Computed values

r2SCAN predicts that a CaBa₃Si₂(0 1 0) slab (Ibam, orthorhombic) (top layer Ba, then Si) has an azimuthally averaged tensile surface stress of 0.7 N/m.
r2SCAN with HSE06 band edges gives Al on the Zn site in zinc aluminum sulfide (Fd3̄m, cubic) a trap level Et − Ev (0/+1) of 3.37 eV and a donor ionization energy (0/+1) of 0.06 eV.